Simulation summary

* HfO [P-62m], no spin: DFT-r2SCAN volumetric mass density 12.98 g/cm^3, atomisation energy per atom 7.39 eV/atom, DOS at EF 0.009 per eV per atom
* orthorhombic B₂Fe₂Th [Cmmm]: PBEsol+DMFT at 600 K with a fixed double counting, paramagnetic Eg (DMFT, paramagnetic) 0.0 eV, m*/m_band (DMFT) 1.54, γ_DMFT per f.u. 23.1 mJ/(mol K²), max. local √⟨m_z²⟩ (DMFT) 1.83 μB, largest long-time local moment (z component, paramagnetic DMFT) 0.52 μB
* tetragonal As₂Fe₂Lu₂N₆Nb₂SSr₃ [I4/mmm], double counting: fixed, bands: r2scan, kelvin: 600: r2SCAN+DMFT at 600 K with a fixed double counting, paramagnetic Eg (DMFT, paramagnetic) 0.0 eV
* Cr2Se3 [P-31c]: DFT-r2SCAN μ_0M (r2SCAN) 0.68 T
* tetragonal AsCuMg [P4/nmm]: DFT-r2SCAN shear modulus 39 GPa, Young's modulus of elasticity 101 GPa
* orthorhombic Ga₂O₅Zr [Pbam]: DFT-r2SCAN total magnetic moment per atom 0.00 μ_B/atom
* tetragonal CuW [P4/nmm]: DFT-r2SCAN ΔHf 0.07 eV/atom
* triclinic Ag₂Ge₂RuS₅ [P1]: r2SCAN+rVV10 energy above the lowest-energy combination of other phases 88 meV per atom, DOS at EF 0.29 per eV per atom
* rhombohedral Se₂Ti [R3̄m]: r2SCAN+rVV10 shear modulus 17 GPa, Young's modulus of elasticity 44 GPa
* monoclinic AlAs₃Mn₃ [Cm]: r2SCAN+rVV10 (remark: the magnetic order is undecided) maximum atomic magnetic moment μ_max 4.15 μB, magnetization 0.39 T, lowest energy among non-FM spin configurations, referenced to FM -318 meV per magnetic atom
* cubic CoFe₄Rh₃ [Im3̄m]: DFT-r2SCAN maximum atomic magnetic moment μ_max 3.36 μB, magnetization 2.01 T, abs(P(EF)) 71 %, lowest energy among non-FM spin configurations, referenced to FM 153 meV per magnetic atom
* hexagonal CO₆PtSn [P6₃mc]: r2SCAN+rVV10 ΔHf -1.19 eV/atom